DFT results

Task: estimate the PBE0 result for the strontium–nitrogen complex (Sr_Hf–N_O) in baddeleyite-type hafnium oxide (remark: N_O–Sr_Hf(0) has rearranged away from the named sites; the host may rearrange around N_O–Sr_Hf(0)).
Answer: (2+/0) CTL above the VBM 2.29 eV and (0/-) CTL above the VBM 2.62 eV

Q: What does r2SCAN with HSE06 band edges give for Cl on O's site in Bi2Ti2O7 (C2/m) (site 8j at 0.23 0.33 0.74) (remark: further charges may be stable)?
A: The (+/0) CTL above the VBM is 3.00 eV and the (+/0) CTL below the CBM is 0.86 eV.

Q: What does r2SCAN+rVV10 with HSE06 band edges give for a substitutional selenium impurity at the arsenic site (Se_As) in orpiment (arsenic trisulfide) (atomic position 4e: 0.1, 0.31, 0.23)?
A: The (+/0) CTL above the VBM is 1.20 eV, the (+/0) CTL below the CBM is 1.52 eV, the (0/-) CTL above the VBM is 1.46 eV and the (0/-) CTL below the CBM is 1.26 eV.

Task: estimate the HSE result for a substitutional rhodium impurity at the zirconium site (Rh_Zr) in ZrO₂ (zirconia) (P4₂/nmc, #137) (remark: further charges may be stable).
Answer: (-/3-) CTL above the VBM 3.63 eV and (-/3-) CTL below the CBM 2.08 eV